DFT results

At the r2SCAN+rVV10 level, amorphous As10In6Te76Se8 (remark: a learned potential made the glass; its conductivities tend to be high) shows a Cahill–Pohl κ_min at 300 K of 0.24 W m-1 K-1, a high-temperature k_min from the Cahill model of 0.24 W m-1 K-1, a longitudinal wave velocity of 2.22 km s⁻¹ and a transverse sound speed c_T of 1.19 km s⁻¹.
At the r2SCAN+rVV10 level, non-crystalline germanium-antimony-selenium (5 at.% Ge, 48 at.% Sb and 47 at.% Se) (remark: a learned potential made the glass; its conductivities tend to be high) shows a Cahill–Pohl κ_min at 300 K of 0.27 W m-1 K-1, a high-temperature k_min from the Cahill model of 0.28 W m-1 K-1, a longitudinal wave velocity of 2.35 km s⁻¹ and a transverse sound speed c_T of 1.25 km s⁻¹.
At the r2SCAN+rVV10 level, non-crystalline Zr23.4Sr14.9O61.7 (remark: a learned potential made the glass) shows a Cahill–Pohl κ_min at 300 K of 0.85 W m-1 K-1, a high-temperature k_min from the Cahill model of 0.94 W m-1 K-1, a longitudinal wave velocity of 5.13 km s⁻¹ and a transverse sound speed c_T of 2.57 km s⁻¹.
At the r2SCAN+rVV10 level, non-crystalline Sn18.3Zn11.3W5.6O64.8 (remark: a learned potential made the glass) shows a Cahill–Pohl κ_min at 300 K of 0.82 W m-1 K-1, a high-temperature k_min from the Cahill model of 0.90 W m-1 K-1, a longitudinal wave velocity of 4.38 km s⁻¹ and a transverse sound speed c_T of 2.30 km s⁻¹.
At the r2SCAN+rVV10 level, amorphous Zr78La22 oxide (remark: a learned potential made the glass) shows a Cahill–Pohl κ_min at 300 K of 0.97 W m-1 K-1, a high-temperature k_min from the Cahill model of 1.1 W m-1 K-1, a longitudinal wave velocity of 5.43 km s⁻¹ and a transverse sound speed c_T of 2.81 km s⁻¹.
At the r2SCAN+rVV10 level, non-crystalline Hf28.9Al11.3O29.9N29.9 (remark: a learned potential made the glass) shows a Cahill–Pohl κ_min at 300 K of 0.99 W m-1 K-1, a high-temperature k_min from the Cahill model of 1.1 W m-1 K-1, a longitudinal wave velocity of 5.32 km s⁻¹ and a transverse sound speed c_T of 2.76 km s⁻¹.
At the r2SCAN+rVV10 level, non-crystalline Zr31.8La7O35.5N25.7 (remark: a learned potential made the glass) shows a Cahill–Pohl κ_min at 300 K of 0.98 W m-1 K-1, a high-temperature k_min from the Cahill model of 1.1 W m-1 K-1, a longitudinal wave velocity of 5.71 km s⁻¹ and a transverse sound speed c_T of 2.97 km s⁻¹.
At the r2SCAN+rVV10 level, non-crystalline germanium-sulfur (18 at.% Ge and 82 at.% S) (remark: a learned potential made the glass; its conductivities tend to be high) shows a Cahill–Pohl κ_min at 300 K of 0.31 W m-1 K-1, a high-temperature k_min from the Cahill model of 0.31 W m-1 K-1, a longitudinal wave velocity of 2.45 km s⁻¹ and a transverse sound speed c_T of 1.34 km s⁻¹.
According to r2SCAN+rVV10, amorphous Si oxynitride with 20% N (remark: a learned potential made the glass) has a Cahill–Pohl κ_min at 300 K of 1.2 W m-1 K-1, a high-temperature k_min from the Cahill model of 1.5 W m-1 K-1, a longitudinal wave velocity of 6.95 km s⁻¹ and a transverse sound speed c_T of 4.12 km s⁻¹.
According to r2SCAN+rVV10, non-crystalline Al21.9Hf11.3Ta3.3O63.6 (remark: a learned potential made the glass) has a Cahill–Pohl κ_min at 300 K of 1.1 W m-1 K-1, a high-temperature k_min from the Cahill model of 1.3 W m-1 K-1, a longitudinal wave velocity of 5.70 km s⁻¹ and a transverse sound speed c_T of 3.07 km s⁻¹.
At the r2SCAN+rVV10 level, non-crystalline Si20.9Bi8.7Hf5.2O65.2 (remark: a learned potential made the glass) shows a Cahill–Pohl κ_min at 300 K of 0.73 W m-1 K-1, a high-temperature k_min from the Cahill model of 0.78 W m-1 K-1, a longitudinal wave velocity of 3.89 km s⁻¹ and a transverse sound speed c_T of 2.27 km s⁻¹.
According to r2SCAN+rVV10, non-crystalline germanium-arsenic-selenium (47 at.% Ge, 8 at.% As and 45 at.% Se) (remark: a learned potential made the glass; its conductivities tend to be high) has a Cahill–Pohl κ_min at 300 K of 0.38 W m-1 K-1, a high-temperature k_min from the Cahill model of 0.39 W m-1 K-1, a longitudinal wave velocity of 2.89 km s⁻¹ and a transverse sound speed c_T of 1.63 km s⁻¹.